Calculated properties

Formula & Symmetry & System & Method & Result \\
\hline
triclinic Zr5TaAsN5 & #1 & dopants far apart & r2SCAN meta-GGA & electronic density of states near the Fermi level (within about 0.4 eV) 0.348 states/eV per atom \\
C14 MgIr2 & - & neutral Ir vacancy (6-fold site), simulation box of 36 atoms & DFT (PBEsol) & electronic density of states near the Fermi level (within about 0.4 eV) 0.784 states/eV per atom \\
CdI2-type TiTe2 & - & - & r2SCAN-L & electronic density of states near the Fermi level (within about 0.4 eV) 0.524 states/eV per atom \\
orthorhombic Ti6MoCo5 & #71 & Nb substituting for Ti (8-fold site), 1-in-12 replacement & DFT (PBEsol) & electronic density of states near the Fermi level (within about 0.4 eV) 0.953 states/eV per atom; near-EF spin polarization 10.69 %; largest atomic spin magnetic moment 0.661 Bohr magnetons \\